First-principles data

Compound, Symmetry, System, Method, Remark, Result
Rh, No. 225, Mo_Rh at the unstable stacking fault along the 1/6[11-2] slip path on (111), RPBE on r2SCAN geometries, not checked against measurements, segregation energy at the site closest to the fault plane (negative = bound) 0.066 eV; segregation energy at the lowest-energy site near the fault (negative = bound) -0.117 eV
Ge, Fd-3m, "As on Ge's site at the extrinsic stacking fault on (111), charge 0, with its carrier, as in a heavily doped crystal", HSE06 on r2SCAN geometries (VASP), not checked against measurements; the cell has little or no gap, segregation energy at the site closest to the fault plane (negative = bound) -0.008 eV; segregation energy at the lowest-energy site near the fault (negative = bound) -0.034 eV
oxygen replacing one aluminum atom in the outermost layer of the (110) surface of IrAl terminated by aluminum and iridium, -, optimized geometry has O off its nominal site, rev-vdW-DF2, "this method missed its lab check on pure metals; reference state: a whole plane shifted sideways, so it may depend on the slab's size", "solute segregation energy (zero at the corresponding site 4.4 Å deep, negative where this site is more stable) -2.26 eV"
GaP, No. 216, "Sc substituting for Ga at the (111) coherent twin boundary, rotational twin, defect charge q = 0", HSE06 on r2SCAN geometries (VASP), not checked against measurements, segregation energy at the site closest to the fault plane (negative = bound) -0.043 eV; segregation energy at the lowest-energy site near the fault (negative = bound) -0.059 eV
SiC, No. 216, "Al substituting for Si at the (111) coherent twin boundary, rotational twin, defect charge q = -1", r²SCAN, not checked against measurements, "dopant segregation energy at the site closest to the fault plane, taken from the side of the polar fault with the lower dopant energy, negative values meaning segregation is favored -0.011 eV"
ZnSe, No. 216, "substitutional Mn on the Zn site at the (111) intrinsic stacking fault, defect charge of 0", r²SCAN, not checked against measurements, segregation energy at the site closest to the fault plane (negative = bound) -0.018 eV; Δγ per 1% of sites (dilute random solution estimate) -0.3 mJ/m²
InN, P63mc, "Zn on In's site at the I1 stacking fault on (0001), charge -1", r²SCAN, not checked against measurements, "dopant segregation energy at the site closest to the fault plane, taken from the side of the polar fault with the lower dopant energy, negative values meaning segregation is favored 0.089 eV; dopant segregation energy at the most favorable site near the fault, taken from the side of the polar fault with the lower dopant energy, negative values meaning segregation is favored 0.000 eV"
Nb, Im-3m, P on Nb's site at the top of the slip by 1/2[1-11] on (110), PBEsol on r2SCAN geometries, not checked against measurements, segregation energy at the site closest to the fault plane (negative = bound) -0.440 eV